First-principles data

crystal; space group; system; theory; remark; isotropic ⁹¹Zr HFCC [MHz]
m-zirconium(IV) oxide; -; N_O defect, charge +2, spin 1/2, on the O site with 3 Zr at a mean 2.09 Å, about C1 symmetry, nucleus: Zr with 6 O at 2.06 to 2.27 Å and 1 N at 2.26 Å, 2.26 Å from the atom with the most spin; PBEsol on HSE06 geometries; "the isotropic part is numerically unsure by about 3 MHz; the isotropic part lacks core polarization"; 7.14
HfZrO4; Pc; N on O's site, polar orthorhombic phase, Hf and Zr in alternate (001) planes, charge 0, spin 1/2, on the O site with 2 Hf and 1 Zr at a mean 2.11 Å, about C1 symmetry, nucleus: Zr with 6 O at 2.04 to 2.29 Å and 1 N at 2.20 Å, 2.2 Å from the atom with the most spin; HSE; "this charge is never the stable one; the isotropic part is numerically unsure by about 3 MHz; the isotropic part lacks core polarization"; 10.8